Relaxed structures from a DFT study of these cases:
- an O vacancy with 2 N in place of 2 O beside it near the interface of amorphous Al2O3 on monolayer MoS2
- an O vacancy near the interface of amorphous Al2O3 on monolayer MoS2

They can include metastable forms and reference structures, such as a clean host or a free molecule. Learned potentials proposed many of the starting structures, and made any amorphous part.

A periodic cell (Al60H8Mo16N2O91S32), relaxed in HSE06+D3(BJ):
209
Lattice="12.6898 0 0 0 10.9897 0 0 0 19.6064" pbc="T T T"
S 3.576 1.647 1.56
S 0.38 1.669 1.62
S 6.743 1.652 1.558
S 9.916 1.652 1.567
S 1.978 4.407 1.574
S 5.159 4.399 1.554
S 8.327 4.401 1.556
S 11.507 4.404 1.558
S 3.574 7.142 1.563
S 6.739 7.144 1.564
S 0.401 7.152 1.556
S 9.904 7.155 1.563
S 1.993 9.887 1.581
S 5.158 9.888 1.569
S 8.325 9.889 1.565
S 11.478 9.893 1.584
Mo 1.991 0.739 3.106
Mo 5.159 0.735 3.098
Mo 8.323 0.734 3.096
Mo 11.493 0.732 3.118
Mo 0.394 3.503 3.128
Mo 3.574 3.482 3.093
Mo 6.744 3.484 3.098
Mo 9.917 3.495 3.096
Mo 1.985 6.236 3.103
Mo 5.156 6.224 3.101
Mo 8.324 6.227 3.098
Mo 11.501 6.238 3.087
Mo 0.389 8.975 3.103
Mo 3.576 8.967 3.105
Mo 6.744 8.974 3.106
Mo 9.904 8.979 3.115
S 3.579 1.649 4.628
S 6.742 1.654 4.638
S 9.906 1.664 4.627
S 1.998 4.408 4.643
S 5.156 4.391 4.635
S 8.329 4.397 4.638
S 11.491 4.432 4.632
S 0.394 7.145 4.635
S 3.573 7.139 4.645
S 6.738 7.139 4.64
S 9.911 7.14 4.639
S 1.981 9.884 4.623
S 5.156 9.894 4.642
S 8.32 9.898 4.649
S 0.401 1.655 4.651
S 11.497 9.887 4.653
H 8.86 1.461 6.991
H 8.763 6.877 6.952
O 11.472 3.251 7.203
H 1.477 9.855 7.335
H 3.283 2.143 7.359
O 2.323 2.445 7.414
O 0.454 8.649 7.594
O 2.175 10.531 7.623
O 4.829 1.977 7.75
O 6.709 4.4 7.71
O 9.385 1.381 7.785
O 12.294 0.44 7.858
N 1.104 5.338 7.858
O 8.446 6.854 7.857
Al 11.124 1.797 8.008
O 4.026 4.819 7.981
O 10.324 8.972 8.143
Al 1.301 1.129 8.242
Al 2.397 4.113 8.233
Al 1.075 7.125 8.241
O 2.875 7.694 8.207
Al 5.351 3.559 8.336
Al 12.441 4.203 8.252
O 5.662 7.157 8.322
Al 11.887 9.637 8.299
Al 7.038 5.896 8.434
O 4.983 9.866 8.417
Al 4.065 6.456 8.647
Al 3.211 9.416 8.566
Al 5.396 0.63 8.686
O 0.496 2.702 9.127
Al 9.319 7.933 9.069
O 7.005 1.054 9.16
Al 6.039 8.588 9.307
Al 8.735 1.419 9.485
O 7.756 8.867 9.686
O 2.151 0.98 9.78
O 10.697 1.93 9.771
O 11.647 4.602 9.773
O 0.224 7.26 9.856
O 2.76 3.78 9.959
O 7.096 5.969 10.12
O 12.189 9.946 10.087
O 5.362 3.47 10.155
O 9.466 10.965 10.244
O 2.815 9.479 10.288
O 4.849 0.754 10.395
O 3.761 6.319 10.409
N 10.01 6.932 10.414
Al 11.626 6.179 10.523
Al 1.7 2.529 10.561
O 8.085 2.548 10.696
Al 11.755 3.062 10.746
Al 11.165 0.264 10.844
Al 6.282 1.963 10.832
Al 3.246 0.235 10.938
O 5.199 8.615 10.86
Al 4.045 4.547 10.999
Al 0.364 8.668 10.96
Al 8.325 9.957 11.031
O 12.495 1.323 11.387
Al 3.457 7.909 11.383
O 0.596 3.416 11.732
Al 6.774 5.65 11.719
O 7.034 10.942 11.723
O 10.531 3.628 12.025
Al 9.21 7.251 11.972
O 1.696 7.967 11.978
Al 5.643 9.924 11.99
O 2.594 1.704 12.089
Al 8.825 3.159 12.141
O 9.23 8.983 12.14
O 12.299 5.777 12.223
O 5.244 5.043 12.353
O 12.024 8.467 12.414
O 3.963 10.388 12.409
O 2.918 4.355 12.495
O 5.991 2.246 12.621
O 7.672 4.367 12.636
O 10.734 10.931 12.58
O 7.654 6.812 12.681
Al 0.732 1.672 12.877
Al 1.035 4.487 13.063
Al 0.461 7.168 13.097
O 4.013 7.336 13.082
O 8.797 1.76 13.202
Al 10.882 4.907 13.28
Al 10.675 9.302 13.275
O 9.998 6.481 13.433
O 6.238 9.049 13.366
Al 3.214 2.77 13.573
O 1.379 0.109 13.691
Al 6.077 3.895 13.723
Al 3.557 5.676 13.705
Al 10.32 1.119 13.781
Al 7.117 1.372 13.758
Al 3.118 10.848 13.838
O 1.661 5.955 13.883
Al 8.227 5.678 14.042
O 11.998 1.662 14.114
O 1.49 2.922 14.085
Al 4.895 8.334 14.244
O 12.249 4.41 14.326
O 9.518 4.305 14.363
O 4.316 3.931 14.458
O 3.758 1.31 14.576
O 9.411 8.812 14.608
O 12.246 7.202 14.681
O 6.966 0.002 14.849
O 6.608 5.315 14.753
Al 7.465 9.222 14.85
O 11.738 9.791 14.824
O 6.861 2.711 14.874
O 3.627 9.514 14.89
Al 0.271 0.012 15.054
O 9.824 0.475 15.299
Al 12.554 2.88 15.434
O 3.782 6.115 15.499
Al 10.146 7.16 15.451
O 6.014 8.314 15.588
Al 0.006 5.686 15.716
O 8.521 6.508 15.665
Al 12.561 8.414 15.974
Al 9.827 4.346 16.102
O 1.158 9.667 16.125
O 0.526 1.329 16.239
O 10.965 5.693 16.249
Al 9.948 9.807 16.153
Al 4.105 1.473 16.322
Al 4.282 4.5 16.271
O 10.821 2.857 16.379
O 0.658 4.168 16.513
Al 7.083 5.582 16.542
Al 2.885 9.582 16.483
O 8.179 9.707 16.547
Al 6.978 2.857 16.646
O 1.018 6.996 16.625
Al 7.044 0.113 16.72
O 3.313 2.982 16.672
O 10.902 8.333 16.665
Al 9.853 1.43 16.774
Al 2.746 6.701 16.845
O 5.725 1.388 16.902
O 8.276 4.188 16.906
O 5.821 4.191 16.974
O 3.03 0.245 17.15
O 8.147 1.519 17.181
Al 5.599 8.148 17.268
O 3.65 8.204 17.294
Al 2.023 3.807 17.519
O 10.528 10.982 17.578
Al 1.401 0.842 17.661
O 3.015 5.216 17.715
O 6.358 6.709 17.686
O 5.916 9.866 17.775
H 11.332 10.851 18.11
H 5.395 10.285 18.462
O 1.587 2.417 18.554
O 0.386 10.838 18.618
H 0.69 10.247 19.305
H 1.054 2.435 19.364

A periodic cell (Al60H8Mo16N2O91S32, charge +4), relaxed in HSE06+D3(BJ):
209
Lattice="12.6898 0 0 0 10.9897 0 0 0 19.6064" pbc="T T T"
S 3.762 1.712 1.605
S 6.933 1.709 1.617
S 10.098 1.706 1.624
S 2.165 4.461 1.619
S 5.347 4.455 1.607
S 8.513 4.458 1.615
S 11.691 4.461 1.603
S 0.585 7.207 1.596
S 3.765 7.196 1.602
S 6.928 7.203 1.616
S 10.084 7.214 1.618
S 2.175 9.949 1.614
S 8.512 9.949 1.627
S 11.65 9.944 1.639
S 5.351 9.951 1.612
S 0.559 1.719 1.675
Mo 2.177 0.799 3.144
Mo 5.342 0.795 3.147
Mo 3.76 3.543 3.143
Mo 10.108 3.553 3.149
Mo 2.172 6.296 3.142
Mo 5.342 6.283 3.146
Mo 11.687 6.296 3.131
Mo 0.57 9.029 3.139
Mo 3.768 9.024 3.137
Mo 8.51 0.791 3.158
Mo 11.676 0.783 3.167
Mo 6.929 3.542 3.152
Mo 0.578 3.564 3.171
Mo 8.508 6.285 3.152
Mo 6.927 9.033 3.155
Mo 10.087 9.032 3.174
S 2.17 9.933 4.64
S 0.585 1.712 4.688
S 3.759 1.71 4.671
S 6.922 1.711 4.69
S 10.107 1.721 4.674
S 2.181 4.475 4.68
S 5.342 4.454 4.682
S 8.516 4.455 4.689
S 11.684 4.494 4.663
S 0.582 7.204 4.672
S 3.759 7.201 4.681
S 6.918 7.199 4.687
S 10.099 7.191 4.69
S 8.501 9.948 4.704
S 11.688 9.938 4.696
S 5.338 9.95 4.682
H 2.064 10.788 6.584
H 8.628 1.346 6.863
O 11.469 3.394 7.14
H 8.914 6.639 7.082
H 3.12 2.276 7.284
O 2.215 2.646 7.415
O 2.19 0.004 7.521
O 9.172 1.491 7.635
Al 10.924 1.944 7.836
O 4.914 2.095 7.757
O 10.417 9.282 7.765
O 12.188 0.629 7.867
N 1.04 5.414 7.901
O 8.478 7.024 7.853
O 0.751 8.861 7.905
O 4.038 4.867 7.967
O 6.819 4.517 8.056
Al 1.143 1.381 8.241
Al 2.379 4.252 8.219
Al 12.345 4.312 8.3
Al 11.981 9.841 8.268
Al 5.368 3.653 8.386
Al 1.078 7.143 8.355
O 2.871 7.675 8.378
Al 8.972 8.684 8.369
O 4.561 9.977 8.393
O 5.702 7.133 8.503
Al 2.553 9.476 8.455
Al 5.204 0.673 8.674
Al 7.155 6.048 8.658
Al 4.082 6.452 8.701
O 7.372 9.293 8.969
Al 5.657 8.787 9.097
O 0.343 2.832 9.222
O 6.949 0.846 9.293
Al 8.71 1.703 9.386
O 10.396 2.349 9.5
O 1.984 1.131 9.767
O 11.538 4.763 9.823
O 0.169 7.31 9.925
O 2.699 3.893 9.961
O 9.375 0.154 10.149
O 9.391 8.245 10.134
O 12.06 9.861 10.082
O 5.324 3.507 10.213
O 2.231 9.675 10.224
O 4.659 0.855 10.365
O 7.586 6.124 10.404
Al 7.78 10.462 10.357
O 3.914 6.205 10.463
Al 1.657 2.663 10.569
O 7.891 2.59 10.691
Al 11.585 3.011 10.665
Al 11.822 6.174 10.766
O 5.056 8.636 10.803
Al 3.051 0.277 10.902
Al 6.105 1.943 10.916
Al 0.679 8.79 10.889
Al 10.961 10.901 10.973
Al 4.007 4.477 11.068
N 8.66 8.816 11.097
O 11.959 1.266 11.45
Al 8.78 7.007 11.515
Al 3.627 7.619 11.518
O 6.805 10.958 11.735
O 0.452 3.259 11.773
Al 6.759 5.492 11.848
O 10.334 6.317 11.836
O 1.919 7.818 11.945
O 10.439 3.584 12.015
O 2.459 1.679 12.081
Al 8.757 3.084 12.117
Al 5.499 9.856 12.055
O 12.634 5.705 12.269
O 3.817 10.347 12.342
O 5.225 4.934 12.405
O 12.325 8.457 12.383
O 2.853 4.28 12.536
O 10.467 10.391 12.626
O 5.871 2.203 12.693
Al 0.541 1.602 12.796
O 7.63 4.255 12.767
O 7.67 6.724 12.83
Al 10.902 4.972 13.05
O 8.771 1.643 13.123
Al 0.999 4.4 13.098
Al 0.714 7.139 13.126
O 4.068 7.125 13.186
O 6.1 8.922 13.391
Al 11.065 8.942 13.525
O 1.267 0.021 13.622
Al 3.099 2.663 13.623
Al 10.253 0.841 13.667
Al 7.069 1.3 13.745
Al 5.993 3.792 13.804
Al 3.01 10.75 13.818
Al 3.52 5.523 13.875
O 11.894 1.49 14.083
O 1.36 2.834 14.09
O 1.675 5.827 14.071
Al 8.015 5.723 14.241
O 12.14 4.395 14.269
O 9.605 4.927 14.275
Al 4.787 8.197 14.366
O 9.653 8.331 14.44
O 4.224 3.849 14.523
O 3.64 1.209 14.592
O 12.31 7.273 14.612
Al 7.267 9.16 14.849
O 6.865 10.915 14.819
O 6.883 2.64 14.879
O 6.457 5.252 14.857
O 3.53 9.414 14.881
O 11.694 9.8 14.979
Al 0.267 0.008 15.078
O 9.71 0.406 15.236
Al 12.499 2.838 15.362
Al 0.005 5.668 15.649
O 3.805 6.076 15.613
O 5.924 8.271 15.675
O 8.335 6.549 15.847
Al 9.963 7.181 15.869
Al 9.845 4.397 16.022
Al 12.576 8.354 16.077
O 1.138 9.639 16.13
Al 10.026 9.838 16.138
O 0.491 1.323 16.236
O 10.733 2.861 16.182
Al 4.047 1.405 16.344
O 10.96 5.746 16.324
Al 4.233 4.436 16.415
O 8.229 9.58 16.353
O 0.594 4.132 16.451
Al 2.849 9.545 16.52
Al 7.031 0.03 16.699
Al 9.8 1.437 16.669
Al 6.948 2.758 16.651
O 3.257 2.916 16.71
Al 6.975 5.488 16.687
O 0.982 6.957 16.654
O 8.274 4.13 16.779
O 10.899 8.367 16.801
O 5.692 1.297 16.857
Al 2.711 6.656 16.926
O 5.799 4.074 17.063
O 2.981 0.199 17.179
O 8.116 1.433 17.16
Al 5.531 8.089 17.37
O 3.609 8.177 17.351
O 10.536 0.047 17.495
Al 1.923 3.751 17.506
Al 1.348 0.817 17.68
O 2.944 5.14 17.754
O 6.223 6.618 17.79
O 6.016 9.793 17.817
H 11.312 10.907 18.077
O 1.496 2.391 18.558
H 5.624 10.216 18.588
O 0.305 10.803 18.594
H 0.551 10.25 19.332
H 1.014 2.4 19.403

A periodic cell (Al60H8Mo16O94S32), relaxed in r2SCAN+rVV10:
210
Lattice="12.6898 0 0 0 10.9897 0 0 0 19.6064" pbc="T T T"
S 3.638 1.649 1.515
S 6.804 1.648 1.513
S 9.976 1.646 1.516
S 2.041 4.389 1.538
S 5.217 4.391 1.514
S 8.389 4.394 1.507
S 11.573 4.394 1.505
S 0.468 7.142 1.491
S 3.644 7.133 1.506
S 6.804 7.14 1.517
S 9.968 7.151 1.505
S 2.066 9.883 1.521
S 5.225 9.886 1.516
S 8.388 9.888 1.513
S 11.536 9.887 1.525
S 0.438 1.659 1.587
Mo 11.566 6.234 3.048
Mo 2.055 0.733 3.075
Mo 5.221 0.731 3.074
Mo 8.387 0.729 3.07
Mo 11.552 0.721 3.087
Mo 0.456 3.498 3.107
Mo 3.635 3.476 3.082
Mo 6.806 3.479 3.074
Mo 9.981 3.49 3.066
Mo 2.052 6.231 3.064
Mo 5.221 6.217 3.075
Mo 8.392 6.223 3.066
Mo 0.449 8.968 3.055
Mo 3.648 8.959 3.071
Mo 6.81 8.973 3.075
Mo 9.97 8.975 3.08
S 0.459 1.646 4.646
S 3.638 1.639 4.629
S 6.806 1.648 4.634
S 9.974 1.659 4.62
S 2.054 4.414 4.643
S 5.223 4.388 4.638
S 8.395 4.394 4.631
S 11.553 4.433 4.616
S 0.459 7.143 4.616
S 3.636 7.133 4.633
S 6.809 7.138 4.631
S 9.984 7.139 4.62
S 2.041 9.866 4.591
S 5.223 9.888 4.633
S 8.389 9.892 4.64
S 11.565 9.878 4.636
H 1.927 10.671 6.595
H 8.336 7.004 6.76
H 8.871 1.7 6.947
H 3.199 2.316 7.313
O 11.392 3.502 7.28
O 2.234 2.642 7.356
O 2.235 10.932 7.475
O 11.654 6.544 7.699
O 8.526 6.907 7.705
O 10.552 9.133 7.663
O 12.3 0.655 7.802
O 9.358 1.583 7.767
O 4.72 2.065 7.772
O 0.737 8.898 7.859
Al 11.124 2.002 8.043
O 6.666 4.583 7.985
O 3.893 4.832 8.048
O 1.084 5.344 8.037
Al 12.021 4.843 8.141
Al 1.282 1.349 8.245
Al 10.243 7.532 8.183
Al 11.989 9.884 8.221
Al 0.754 7.139 8.285
O 2.729 7.594 8.306
Al 5.277 3.631 8.383
Al 2.259 4.103 8.407
O 4.546 9.925 8.416
Al 2.497 9.394 8.464
Al 7.132 6.099 8.598
O 5.629 7.168 8.565
Al 5.178 0.637 8.682
Al 3.975 6.449 8.743
O 6.843 1.11 9.126
O 0.487 2.773 9.229
Al 8.585 1.443 9.399
Al 5.519 8.757 9.358
O 2.308 1.13 9.683
O 10.711 1.949 9.792
O 11.583 4.757 9.869
O 10.12 7.199 9.888
O 0.228 7.304 9.995
O 12.026 9.947 10.015
O 2.69 3.825 10.096
O 9.329 0.019 10.156
O 5.287 3.436 10.184
O 6.875 9.368 10.241
O 2.141 9.677 10.232
O 7.601 6.211 10.305
O 4.85 0.585 10.486
O 3.735 6.193 10.505
Al 1.683 2.502 10.624
O 8.026 2.593 10.644
Al 11.815 3.118 10.656
Al 11.536 6.338 10.729
Al 11.098 0.288 10.777
Al 6.217 1.951 10.85
Al 3.124 0.171 10.934
O 4.633 8.606 10.875
Al 0.562 8.842 10.896
Al 4.033 4.494 11.102
Al 8.212 10.097 11.103
Al 8.954 7.14 11.304
O 12.562 1.165 11.371
Al 3.424 7.577 11.625
Al 5.619 9.975 11.742
O 0.564 3.328 11.814
Al 6.853 5.63 11.782
O 9.174 8.828 11.831
O 7.048 0.197 11.995
O 10.594 3.467 12.038
O 2.58 1.697 12.113
Al 8.855 3.139 12.067
O 10.232 6.18 12.074
O 1.762 7.944 12.122
O 5.333 4.999 12.297
O 12.571 5.735 12.255
O 12.058 8.46 12.326
O 3.903 10.387 12.41
O 10.584 10.844 12.5
O 5.861 2.306 12.618
O 2.896 4.413 12.623
O 7.718 4.332 12.679
O 7.758 6.812 12.738
Al 0.707 1.623 12.868
Al 10.546 9.136 13.026
Al 1.022 4.483 13.091
Al 10.96 4.911 13.073
Al 0.458 7.202 13.13
O 8.804 1.824 13.209
O 6.208 9.043 13.173
O 4.017 7.157 13.306
Al 7.074 1.267 13.617
Al 3.204 2.732 13.606
O 1.375 0.068 13.711
Al 10.312 1.085 13.702
Al 6.091 3.84 13.688
Al 3.116 10.844 13.854
Al 3.404 5.622 14.011
O 11.996 1.582 14.091
O 1.48 2.892 14.127
Al 8.13 5.737 14.097
O 1.574 5.914 14.143
Al 4.917 8.42 14.16
O 12.197 4.377 14.308
O 9.653 4.795 14.302
O 4.339 3.906 14.483
O 9.467 8.674 14.467
O 3.719 1.31 14.648
O 12.102 7.186 14.668
O 6.869 2.636 14.823
O 6.571 5.273 14.804
Al 7.501 9.162 14.756
O 6.953 10.922 14.801
O 3.65 9.516 14.911
O 11.711 9.788 14.908
Al 0.25 0.012 15.06
O 9.783 0.469 15.22
Al 12.606 2.866 15.387
O 6.035 8.266 15.494
Al 0.068 5.678 15.665
O 8.488 6.584 15.709
O 3.664 5.9 15.81
Al 10.146 7.16 15.758
Al 9.926 4.374 16.035
Al 12.552 8.42 15.981
Al 10.045 9.834 16.024
O 0.531 1.324 16.24
O 10.823 2.85 16.242
O 1.16 9.675 16.18
Al 4.435 4.359 16.251
Al 4.092 1.46 16.396
O 11.023 5.702 16.398
O 8.26 9.646 16.43
O 0.693 4.151 16.48
Al 2.893 9.551 16.499
Al 7.081 0.044 16.644
Al 7.034 2.778 16.588
Al 7.114 5.534 16.588
O 0.984 7.044 16.618
Al 9.864 1.431 16.688
O 3.369 3.035 16.813
O 8.353 4.153 16.779
O 10.912 8.384 16.77
O 5.745 1.339 16.877
O 8.171 1.465 17.147
O 5.923 4.116 17.053
Al 2.656 6.645 17.108
O 3.033 0.219 17.199
Al 5.59 8.103 17.188
O 3.656 8.171 17.318
O 10.587 0.031 17.486
Al 1.986 3.844 17.617
Al 1.377 0.797 17.665
O 6.349 6.679 17.674
O 5.965 9.814 17.69
H 11.358 10.891 18.067
O 2.646 5.313 18.199
H 5.431 10.261 18.357
O 1.537 2.374 18.545
O 0.375 10.845 18.704
H 0.551 9.939 18.959
H 1.034 2.37 19.381
